Calculated properties

r2SCAN ΔSCF on r2SCAN+rVV10 geometries run on amorphous SiO2 with 4.1 OH per nm², C atom (in C11H24HfN3; bonded to H, 2 C and Hf; one of 5 alike) of reacted HfCp(NMe2)3 (turned into C11H24HfN3 (with H from the slab, on O)), coverage 0.69 per nm² (remark: not checked against measurements; one small patch, and a learned potential made the glass; the surface is metastable, as it has a lower form; other products may be lower) finished: C 1s CLS (zero at C attached to H, 2 C and Hf in gas-phase Hf(C5H5)(NMe2)3) = 0.23 eV, initial-state part of the C 1s shift (relative to C bonded to H, 2 C and Hf in gaseous HfCp(NMe2)3) = 0.75 eV, final-state (screening) part of the C 1s shift (relative to C bonded to H, 2 C and Hf in gaseous HfCp(NMe2)3) = -0.52 eV
HSE06 ΔSCF on r2SCAN+rVV10 geometries run on hydroxylated monoclinic HfO2(-111), with 2.3 terminal OH and 2.3 bridging OH per nm², C atom (bonded to H, 2 C and Co; one of 5 alike) of intact adsorbed CoCp(CO)2, coverage 0.76 per nm² (remark: not checked against measurements; a bond of the surface opens; less sure, as electrons probably drifted into a level that the hole pulls down) finished: core-level C 1s binding-energy shift (relative to C bonded to H, 2 C and Co in gaseous CoCp(CO)2) = -1.05 eV
HSE06 ΔSCF on r2SCAN+rVV10 geometries run on amorphous Al2O3 with 7.2 OH groups/nm², C atom (in a molecule with no bond to the surface; bonded to 2 O and C) of intact adsorbed CF3COOH, adsorption density 0.90 nm⁻² (remark: not checked against measurements; one small patch, and a learned potential made the glass; the surface is metastable, as it has a lower form; at best metastable, as a reacted form is lower; less sure, as electrons probably drifted into a level that the hole pulls down) finished: C 1s BE shift (reference: C attached to C and 2 O in CF3COOH vapor) = -1.66 eV
r2SCAN ΔSCF run on diamond cubic elemental silicon, nitrogen interstitial complexed with the carbon interstitial, charge -1, atom: C with 3 Si at 1.77 to 1.80 Å, part of the defect (remark: such values missed their lab check; one k-point can split like atoms by about 0.3 eV) finished: C 1s XPS chemical shift vs. C on the Si site (q = 0) = -3.30 eV, initial-state contribution to the C 1s core-level shift relative to substitutional C on the Si site in charge state 0 = -3.27 eV, core-hole screening contribution to the C 1s binding-energy shift with respect to substitutional C_Si with charge 0 = -0.03 eV
RPBE ΔSCF on r2SCAN+rVV10 geometries run on Ir(111)-(2×2)-O (θ = 1/4, fcc sites), C atom (bonded to 2 H and 2 C; one of 2 alike) of intact adsorbed BuSH, adsorption density 0.98 nm⁻² (remark: not checked against measurements; the hole is probably overscreened in this small cell) finished: core-level C 1s binding-energy shift (relative to C bonded to 2 H and 2 C in gaseous BuSH, 1.52 and 1.53 Å from its heavy neighbours, after adding the adsorbate-free surface's work function) = -0.68 eV
r2SCAN ΔSCF on r2SCAN+rVV10 geometries run on bare Ru(0001), C atom (bonded to H and 2 C; one of 2 alike) of intact adsorbed PhSH, coverage 0.99 per nm² (remark: not checked against measurements; at best metastable, as a reacted form is lower) finished: core-level C 1s binding-energy shift (relative to C bonded to H and 2 C in gaseous PhSH, 1.39 and 1.39 Å from its heavy neighbours, after adding the adsorbate-free surface's work function) = -0.51 eV, initial-state part of the C 1s shift (relative to C bonded to H and 2 C in gaseous PhSH, 1.39 and 1.39 Å from its heavy neighbours, after adding the adsorbate-free surface's work function) = 2.35 eV, final-state (screening) part of the C 1s shift (relative to C bonded to H and 2 C in gaseous PhSH, 1.39 and 1.39 Å from its heavy neighbours, after adding the adsorbate-free surface's work function) = -2.86 eV
PBEsol ΔSCF on r2SCAN+rVV10 geometries run on pristine W(110), C atom (bonded to 2 H, C and Ru; one of 2 alike) of intact adsorbed tricarbonyl(2,3-dimethylbutadiene)ruthenium, adsorption density 0.88 nm⁻² (remark: not checked against measurements; at best metastable, as a reacted form is lower) finished: core-level C 1s binding-energy shift (relative to C bonded to 2 H, C and Ru in gaseous Ru(dmbd)(CO)3, after adding the adsorbate-free surface's work function) = -1.23 eV
PBEsol ΔSCF on r2SCAN+rVV10 geometries run on bare TiN (100) substrate, C atom (in C8H10O2Ru; bonded to 3 H and C; 3.3 Å above the adsorbate-free surface's top heavy atom) of the adsorbed product of the step Ru(dmbd)(CO)3 → Ru(dmbd)(CO)2* + CO* (dmbd = 2,3-dimethylbutadiene), adsorption density 0.86 nm⁻² (remark: not checked against measurements; the product may have lower forms) finished: core-level C 1s binding-energy shift (relative to C bonded to 3 H and C in gaseous Ru(dmbd)(CO)3, after adding the adsorbate-free surface's work function) = -2.76 eV